Relaxed structures from a DFT study of interstitial Au at the Frank partial of interstitial type in Si (Fd-3m)

They can include metastable forms and reference structures, such as a clean host or a free molecule. Learned potentials proposed many of the starting structures, and made any amorphous part.

The defect in the dipole's cell (AuSi624, charge -1), relaxed in r2SCAN:
625
Lattice="20.0514 -20.3168 -0.0005 20.2121 20.3168 -0.0013 0 0 15.3992" pbc="T T T"
Si 25.357 -12.411 0.018
Si 18.653 -9.759 0.015
Si 20.9 -9.018 0.036
Si 14.139 -6.76 0.038
Si 18.808 9.019 0.037
Si 21.054 9.774 0.011
Si 14.335 12.397 0.031
Si 16.612 12.961 -0.001
Si 25.371 -10.072 0.054
Si 27.657 -9.552 0.097
Si 27.652 -7.177 0.109
Si 20.923 -6.668 0.074
Si 29.927 -6.634 0.104
Si 23.201 -5.99 0.095
Si 16.375 -5.894 0.063
Si 29.943 -4.264 0.128
Si 23.243 -3.614 0.131
Si 16.39 -3.515 0.114
Si 11.803 -2.801 0.116
Si 18.669 -2.739 0.123
Si 21.064 2.749 0.12
Si 27.916 2.828 0.088
Si 23.349 3.53 0.107
Si 16.468 3.598 0.134
Si 23.346 5.919 0.051
Si 16.51 5.973 0.097
Si 9.785 6.547 0.13
Si 18.789 6.667 0.072
Si 12.052 7.123 0.117
Si 12.048 9.5 0.1
Si 14.328 10.05 0.061
Si 25.528 -2.921 0.157
Si 18.725 -0.366 0.188
Si 21.004 0.373 0.188
Si 14.179 2.887 0.165
Si 9.763 4.154 0.175
Si 25.495 -0.494 0.255
Si 14.183 0.47 0.277
Si 11.919 -0.292 0.425
Si 27.733 0.256 0.419
Si 8.291 -1.33 1.472
Si 31.33 1.399 1.473
Si 6.004 -1.13 1.599
Si 33.635 -1.087 1.748
Si 5.942 1.13 1.655
Si 33.614 1.177 1.677
Si 3.83 1.954 1.746
Si 22.065 18.356 1.74
Si 19.696 -19.144 1.778
Si 17.556 -15.995 1.84
Si 6.381 -4.75 1.839
Si 8.502 -3.622 1.838
Si 35.76 -1.924 1.783
Si 37.751 1.978 1.778
Si 31.2 3.721 1.816
Si 33.327 4.817 1.83
Si 28.841 7.309 1.837
Si 22.119 16.016 1.838
Si 19.915 19.162 1.768
Si 24.116 -16.066 1.873
Si 19.751 -15.211 1.857
Si 26.444 -13.264 1.943
Si 13.099 -13.171 1.856
Si 19.749 -12.881 1.898
Si 15.279 -12.213 1.881
Si 21.983 -12.162 1.918
Si 15.283 -9.856 1.92
Si 10.816 -9.529 1.875
Si 17.51 -9.012 1.942
Si 10.857 -7.16 1.876
Si 33.314 -4.722 1.915
Si 35.607 -4.235 1.881
Si 26.74 3.733 1.931
Si 6.362 4.731 1.899
Si 26.715 6.143 1.91
Si 22.204 9.038 1.938
Si 28.879 9.668 1.854
Si 24.428 9.909 1.91
Si 17.705 12.156 1.924
Si 24.431 12.264 1.881
Si 19.938 12.888 1.898
Si 26.614 13.244 1.857
Si 19.925 15.221 1.861
Si 28.745 -10.463 2.028
Si 22.002 -9.831 1.958
Si 24.276 -9.219 1.981
Si 31.005 -7.535 2.032
Si 24.29 -6.864 2.015
Si 17.525 -6.651 1.984
Si 26.567 -6.268 2.039
Si 12.985 -6.011 1.965
Si 19.787 -5.885 2.003
Si 12.973 -3.58 2.031
Si 19.821 -3.52 2.044
Si 15.237 -2.731 2.046
Si 24.516 2.753 2.044
Si 19.904 3.528 2.039
Si 19.933 5.893 1.999
Si 13.12 6.193 2.045
Si 22.194 6.675 1.974
Si 15.4 6.818 2.018
Si 8.698 7.478 2.039
Si 15.418 9.181 1.984
Si 17.691 9.818 1.959
Si 10.964 10.411 2.027
Si 13.246 13.261 1.954
Si 26.599 -3.88 2.064
Si 28.896 -3.341 2.062
Si 22.109 -2.8 2.063
Si 22.149 -0.415 2.123
Si 17.583 0.421 2.119
Si 17.614 2.797 2.061
Si 10.799 3.15 2.134
Si 13.081 3.79 2.08
Si 15.315 -0.338 2.174
Si 24.425 0.334 2.177
Si 28.743 -0.984 2.301
Si 10.878 0.716 2.427
Si 30.622 0.06 3.205
Si 8.822 -0.063 3.335
Si 5.021 -1.916 3.545
Si 7.144 1.597 3.575
Si 20.738 -18.345 3.692
Si 32.4 -1.516 3.674
Si 2.864 -1.155 3.653
Si 36.805 -1.132 3.688
Si 2.826 1.156 3.669
Si 36.709 1.182 3.693
Si 34.53 1.942 3.676
Si 30.1 4.532 3.739
Si 18.894 18.362 3.692
Si 20.825 -16.004 3.78
Si 23.043 -15.272 3.8
Si 16.468 -15.226 3.767
Si 23.075 -12.961 3.842
Si 16.43 -12.902 3.808
Si 18.641 -12.105 3.826
Si 11.988 -10.136 3.806
Si 14.147 -9.113 3.849
Si 7.574 -7.674 3.79
Si 9.711 -6.519 3.798
Si 5.175 -4.204 3.755
Si 9.728 -4.132 3.787
Si 32.23 -3.844 3.835
Si 7.447 3.877 3.821
Si 34.512 4.248 3.755
Si 30.055 6.825 3.757
Si 32.197 7.85 3.784
Si 25.588 9.208 3.839
Si 27.747 10.282 3.805
Si 21.051 12.117 3.824
Si 23.261 12.933 3.803
Si 16.611 12.963 3.844
Si 16.628 15.28 3.807
Si 23.219 15.253 3.766
Si 18.843 16.018 3.78
Si 25.356 -12.412 3.87
Si 25.37 -10.073 3.906
Si 18.644 -9.767 3.867
Si 20.889 -9.033 3.887
Si 14.15 -6.734 3.888
Si 20.907 -6.688 3.926
Si 23.18 -6.029 3.947
Si 16.385 -5.88 3.914
Si 28.037 3.405 3.85
Si 23.341 3.538 3.947
Si 23.35 5.922 3.901
Si 16.509 5.975 3.945
Si 18.788 6.668 3.922
Si 25.578 6.818 3.871
Si 18.807 9.02 3.885
Si 12.048 9.499 3.95
Si 21.054 9.775 3.861
Si 14.329 10.044 3.906
Si 14.337 12.387 3.87
Si 27.657 -9.553 3.951
Si 27.651 -7.178 3.965
Si 29.923 -6.622 3.975
Si 29.935 -4.247 4.013
Si 23.212 -3.666 3.983
Si 16.396 -3.506 3.965
Si 25.485 -3.005 4.006
Si 11.804 -2.803 3.968
Si 18.674 -2.734 3.974
Si 18.726 -0.363 4.036
Si 21.002 0.377 4.034
Si 21.061 2.751 3.965
Si 14.178 2.889 4.014
Si 16.467 3.6 3.984
Si 9.762 4.154 4.025
Si 9.784 6.547 3.98
Si 12.051 7.122 3.966
Si 25.451 -0.614 4.141
Si 14.182 0.471 4.127
Si 11.918 -0.293 4.276
Si 27.76 -0.437 4.369
Si 29.053 1.45 4.492
Si 8.289 -1.33 5.322
Si 6.001 -1.13 5.448
Si 5.941 1.13 5.505
Si 19.718 -19.145 5.609
Si 35.778 -1.927 5.596
Si 33.664 -1.064 5.578
Si 33.517 1.211 5.619
Au 31.172 1.519 5.569
Si 3.829 1.953 5.594
Si 37.781 1.979 5.6
Si 31.272 3.879 5.621
Si 22.066 18.356 5.587
Si 19.916 19.161 5.61
Si 24.115 -16.066 5.722
Si 17.554 -15.994 5.692
Si 19.749 -15.209 5.709
Si 13.123 -13.112 5.719
Si 19.75 -12.879 5.749
Si 15.298 -12.179 5.741
Si 10.82 -9.536 5.739
Si 10.86 -7.164 5.737
Si 6.38 -4.749 5.689
Si 33.321 -4.749 5.746
Si 35.607 -4.235 5.728
Si 8.502 -3.622 5.689
Si 6.361 4.73 5.75
Si 33.374 4.9 5.689
Si 28.861 7.28 5.727
Si 28.89 9.647 5.74
Si 24.43 12.264 5.732
Si 19.937 12.888 5.746
Si 26.613 13.245 5.711
Si 19.926 15.22 5.706
Si 22.12 16.015 5.686
Si 26.443 -13.265 5.794
Si 21.984 -12.16 5.77
Si 15.295 -9.832 5.775
Si 22.004 -9.828 5.81
Si 24.279 -9.217 5.836
Si 17.519 -8.998 5.797
Si 17.531 -6.641 5.838
Si 12.986 -6.012 5.82
Si 26.774 3.699 5.846
Si 19.934 5.894 5.848
Si 26.73 6.118 5.819
Si 22.196 6.674 5.825
Si 22.205 9.037 5.788
Si 15.418 9.182 5.833
Si 17.691 9.818 5.807
Si 24.429 9.908 5.765
Si 17.704 12.154 5.769
Si 13.252 13.241 5.791
Si 28.745 -10.466 5.88
Si 31.009 -7.541 5.891
Si 24.296 -6.861 5.872
Si 26.576 -6.263 5.899
Si 19.79 -5.879 5.856
Si 26.605 -3.872 5.933
Si 12.973 -3.581 5.884
Si 19.824 -3.515 5.897
Si 22.112 -2.797 5.911
Si 15.237 -2.73 5.897
Si 17.615 2.798 5.911
Si 24.526 2.756 5.854
Si 19.906 3.529 5.888
Si 13.08 3.79 5.93
Si 13.12 6.193 5.895
Si 15.399 6.819 5.868
Si 8.698 7.476 5.891
Si 10.964 10.407 5.88
Si 28.92 -3.401 6.05
Si 22.142 -0.412 5.965
Si 15.315 -0.338 6.024
Si 24.41 0.345 6.017
Si 17.584 0.422 5.969
Si 10.799 3.15 5.984
Si 10.876 0.716 6.277
Si 28.85 -1.068 6.42
Si 8.819 -0.063 7.185
Si 30.853 -0.136 7.262
Si 5.018 -1.915 7.395
Si 7.143 1.597 7.425
Si 20.736 -18.345 7.54
Si 32.568 -1.674 7.521
Si 2.861 -1.154 7.502
Si 36.806 -1.145 7.523
Si 2.824 1.157 7.518
Si 36.799 1.171 7.527
Si 34.659 1.966 7.461
Si 18.897 18.359 7.537
Si 20.826 -16.004 7.629
Si 16.479 -15.212 7.626
Si 7.571 -7.667 7.646
Si 5.174 -4.202 7.605
Si 9.726 -4.129 7.639
Si 30.015 4.226 7.584
Si 34.526 4.262 7.611
Si 30.002 6.605 7.643
Si 32.136 7.76 7.644
Si 16.635 15.274 7.65
Si 23.218 15.253 7.616
Si 18.849 16.015 7.628
Si 23.044 -15.272 7.65
Si 23.076 -12.961 7.692
Si 16.443 -12.89 7.662
Si 25.357 -12.412 7.721
Si 18.653 -12.093 7.68
Si 11.964 -10.2 7.667
Si 18.657 -9.754 7.719
Si 14.126 -9.143 7.704
Si 20.904 -9.014 7.739
Si 14.141 -6.755 7.742
Si 9.71 -6.514 7.652
Si 32.265 -3.949 7.696
Si 27.973 2.802 7.723
Si 7.447 3.877 7.671
Si 23.353 5.916 7.75
Si 25.574 6.833 7.737
Si 18.806 9.02 7.734
Si 25.584 9.219 7.701
Si 21.053 9.775 7.71
Si 27.743 10.292 7.665
Si 21.05 12.117 7.673
Si 14.338 12.389 7.722
Si 23.26 12.932 7.654
Si 16.613 12.958 7.692
Si 25.372 -10.074 7.759
Si 27.658 -9.555 7.804
Si 27.658 -7.181 7.823
Si 20.928 -6.664 7.777
Si 23.206 -5.985 7.797
Si 16.377 -5.891 7.766
Si 23.253 -3.608 7.833
Si 16.391 -3.513 7.816
Si 11.803 -2.802 7.819
Si 18.67 -2.737 7.825
Si 21.07 2.75 7.81
Si 23.359 3.528 7.784
Si 16.467 3.6 7.833
Si 16.509 5.975 7.795
Si 9.784 6.546 7.831
Si 18.788 6.668 7.771
Si 12.052 7.122 7.818
Si 12.049 9.498 7.803
Si 14.33 10.045 7.758
Si 29.94 -6.664 7.862
Si 29.969 -4.304 7.932
Si 25.539 -2.908 7.855
Si 18.724 -0.365 7.886
Si 21.001 0.375 7.882
Si 14.179 2.888 7.863
Si 9.762 4.153 7.875
Si 25.545 -0.48 7.96
Si 14.181 0.471 7.976
Si 11.917 -0.293 8.126
Si 27.815 0.242 8.103
Si 8.285 -1.328 9.173
Si 31.359 1.298 9.152
Si 5.996 -1.128 9.298
Si 33.653 1.148 9.34
Si 33.752 -1.119 9.425
Si 5.939 1.132 9.354
Si 3.825 1.953 9.445
Si 22.063 18.358 9.436
Si 19.734 -19.146 9.469
Si 17.565 -15.991 9.543
Si 6.377 -4.745 9.541
Si 8.499 -3.619 9.54
Si 35.853 -1.952 9.473
Si 37.803 1.982 9.457
Si 31.201 3.622 9.484
Si 33.306 4.789 9.535
Si 22.118 16.018 9.534
Si 19.913 19.16 9.461
Si 24.116 -16.067 9.572
Si 19.758 -15.204 9.561
Si 26.444 -13.266 9.645
Si 13.085 -13.197 9.562
Si 19.759 -12.873 9.6
Si 15.268 -12.223 9.587
Si 21.993 -12.15 9.621
Si 15.279 -9.865 9.624
Si 10.814 -9.547 9.588
Si 17.507 -9.015 9.646
Si 10.858 -7.172 9.586
Si 33.343 -4.769 9.623
Si 35.629 -4.254 9.583
Si 6.361 4.729 9.6
Si 26.743 6.048 9.639
Si 28.846 7.247 9.571
Si 22.202 9.035 9.638
Si 28.891 9.624 9.583
Si 24.423 9.913 9.62
Si 17.705 12.153 9.619
Si 24.426 12.268 9.586
Si 19.937 12.887 9.595
Si 26.608 13.25 9.563
Si 19.927 15.219 9.557
Si 28.747 -10.467 9.732
Si 22.015 -9.816 9.66
Si 24.291 -9.195 9.684
Si 24.314 -6.833 9.718
Si 17.525 -6.653 9.686
Si 26.595 -6.222 9.743
Si 12.982 -6.017 9.669
Si 19.788 -5.884 9.704
Si 12.972 -3.584 9.734
Si 19.822 -3.52 9.744
Si 15.234 -2.732 9.747
Si 24.509 2.743 9.717
Si 19.908 3.528 9.733
Si 26.78 3.59 9.656
Si 19.932 5.893 9.698
Si 13.121 6.189 9.744
Si 22.195 6.669 9.672
Si 15.4 6.818 9.718
Si 8.698 7.475 9.742
Si 15.419 9.181 9.685
Si 17.691 9.817 9.657
Si 10.97 10.393 9.744
Si 13.263 13.226 9.662
Si 31.019 -7.56 9.766
Si 26.635 -3.813 9.774
Si 28.916 -3.189 9.829
Si 22.111 -2.794 9.759
Si 22.144 -0.416 9.813
Si 17.58 0.421 9.818
Si 17.616 2.797 9.759
Si 10.8 3.149 9.834
Si 13.082 3.787 9.779
Si 15.313 -0.339 9.873
Si 24.413 0.343 9.855
Si 28.824 -0.744 10.111
Si 10.877 0.716 10.127
Si 8.818 -0.06 11.034
Si 30.856 0.075 11.05
Si 5.012 -1.909 11.246
Si 32.528 -1.588 11.329
Si 7.138 1.597 11.276
Si 34.626 1.937 11.29
Si 20.742 -18.343 11.399
Si 2.852 -1.153 11.357
Si 36.835 -1.141 11.397
Si 2.828 1.157 11.374
Si 36.785 1.174 11.367
Si 29.984 4.166 11.437
Si 18.919 18.357 11.403
Si 20.832 -16.002 11.481
Si 23.049 -15.268 11.5
Si 16.466 -15.226 11.47
Si 23.082 -12.956 11.542
Si 16.434 -12.903 11.507
Si 18.647 -12.099 11.526
Si 11.96 -10.216 11.51
Si 14.121 -9.154 11.549
Si 9.707 -6.519 11.498
Si 5.168 -4.194 11.453
Si 9.725 -4.132 11.487
Si 32.252 -3.882 11.529
Si 7.447 3.876 11.521
Si 34.51 4.234 11.451
Si 29.998 6.566 11.474
Si 32.128 7.736 11.486
Si 25.588 9.19 11.537
Si 27.741 10.278 11.504
Si 21.047 12.117 11.524
Si 27.782 12.64 11.489
Si 23.253 12.943 11.501
Si 16.62 12.952 11.548
Si 16.644 15.267 11.51
Si 23.213 15.262 11.466
Si 18.855 16.013 11.483
Si 25.362 -12.404 11.569
Si 25.378 -10.062 11.606
Si 18.654 -9.759 11.566
Si 27.664 -9.54 11.65
Si 20.902 -9.014 11.587
Si 14.139 -6.763 11.589
Si 20.928 -6.663 11.625
Si 23.208 -5.98 11.645
Si 16.374 -5.895 11.614
Si 27.913 2.82 11.623
Si 23.344 3.527 11.64
Si 23.348 5.911 11.599
Si 16.509 5.975 11.646
Si 18.787 6.667 11.621
Si 25.583 6.79 11.564
Si 18.804 9.02 11.585
Si 21.05 9.774 11.559
Si 14.333 10.037 11.614
Si 14.346 12.379 11.585
Si 27.661 -7.159 11.664
Si 29.927 -6.587 11.681
Si 29.942 -4.186 11.725
Si 23.253 -3.603 11.682
Si 16.389 -3.516 11.664
Si 25.54 -2.898 11.705
Si 11.802 -2.804 11.668
Si 18.668 -2.739 11.672
Si 18.721 -0.367 11.733
Si 20.997 0.374 11.727
Si 21.061 2.748 11.662
Si 14.18 2.888 11.714
Si 16.469 3.599 11.683
Si 9.761 4.151 11.725
Si 9.785 6.543 11.68
Si 12.054 7.11 11.669
Si 12.055 9.481 11.656
Si 25.528 -0.472 11.814
Si 14.182 0.47 11.827
Si 11.918 -0.294 11.975
Si 27.789 0.287 11.957
Si 8.286 -1.326 13.019
Si 31.374 1.365 13.02
Si 5.998 -1.128 13.148
Si 5.938 1.131 13.21
Si 33.658 1.156 13.205
Si 19.719 -19.144 13.319
Si 35.817 -1.941 13.317
Si 33.705 -1.108 13.271
Si 3.824 1.953 13.302
Si 37.782 1.98 13.308
Si 22.064 18.358 13.299
Si 19.914 19.162 13.329
Si 24.117 -16.067 13.422
Si 17.56 -15.993 13.389
Si 19.755 -15.205 13.407
Si 13.086 -13.192 13.408
Si 19.757 -12.874 13.446
Si 15.269 -12.223 13.434
Si 10.813 -9.554 13.431
Si 10.858 -7.176 13.43
Si 6.375 -4.74 13.384
Si 35.62 -4.246 13.428
Si 8.498 -3.617 13.386
Si 31.192 3.669 13.356
Si 6.363 4.73 13.449
Si 33.311 4.797 13.381
Si 28.85 7.231 13.408
Si 28.891 9.614 13.421
Si 24.419 9.917 13.447
Si 24.424 12.271 13.422
Si 19.938 12.887 13.449
Si 26.604 13.257 13.401
Si 19.929 15.219 13.412
Si 22.12 16.018 13.39
Si 26.445 -13.265 13.493
Si 21.991 -12.151 13.468
Si 15.278 -9.866 13.47
Si 22.014 -9.817 13.508
Si 24.29 -9.196 13.532
Si 17.506 -9.016 13.493
Si 17.524 -6.655 13.534
Si 12.982 -6.02 13.516
Si 33.328 -4.738 13.459
Si 26.751 3.605 13.547
Si 19.932 5.892 13.547
Si 26.733 6.057 13.497
Si 22.193 6.669 13.521
Si 22.201 9.035 13.485
Si 15.42 9.18 13.54
Si 17.692 9.816 13.511
Si 17.707 12.153 13.477
Si 13.255 13.249 13.502
Si 28.747 -10.464 13.576
Si 31.012 -7.544 13.575
Si 24.312 -6.833 13.566
Si 26.593 -6.222 13.59
Si 19.786 -5.885 13.552
Si 26.629 -3.813 13.621
Si 12.972 -3.586 13.582
Si 19.819 -3.522 13.593
Si 22.107 -2.796 13.609
Si 15.235 -2.734 13.596
Si 24.49 2.743 13.579
Si 17.616 2.796 13.611
Si 19.909 3.526 13.588
Si 13.082 3.786 13.631
Si 13.122 6.188 13.598
Si 15.4 6.817 13.571
Si 8.699 7.477 13.589
Si 10.967 10.404 13.572
Si 28.907 -3.174 13.679
Si 22.128 -0.417 13.661
Si 15.315 -0.34 13.724
Si 24.388 0.342 13.706
Si 17.584 0.42 13.669
Si 10.799 3.148 13.684
Si 28.803 -0.719 13.971
Si 10.878 0.716 13.976
Si 8.821 -0.063 14.883
Si 30.834 0.116 14.885
Si 5.021 -1.914 15.097
Si 7.146 1.597 15.125
Si 32.485 -1.571 15.186
Si 2.865 -1.153 15.208
Si 2.814 1.158 15.227
Si 36.769 1.176 15.226
Si 34.614 1.948 15.166
Si 20.722 -18.345 15.254
Si 20.827 -16.005 15.328
Si 23.045 -15.272 15.348
Si 16.471 -15.222 15.316
Si 7.567 -7.66 15.326
Si 9.708 -6.511 15.34
Si 5.173 -4.202 15.306
Si 9.726 -4.127 15.332
Si 36.789 -1.139 15.255
Si 29.98 4.2 15.304
Si 34.514 4.248 15.3
Si 29.996 6.595 15.327
Si 32.133 7.747 15.334
Si 27.735 10.302 15.331
Si 23.218 15.253 15.317
Si 18.847 16.016 15.333
Si 18.884 18.361 15.257
Si 23.076 -12.961 15.39
Si 16.437 -12.899 15.353
Si 18.648 -12.099 15.373
Si 11.961 -10.207 15.357
Si 14.124 -9.15 15.397
Si 32.24 -3.875 15.377
Si 7.448 3.878 15.371
Si 25.56 6.848 15.392
Si 25.576 9.229 15.37
Si 21.052 12.116 15.375
Si 23.261 12.932 15.352
Si 16.633 15.277 15.361
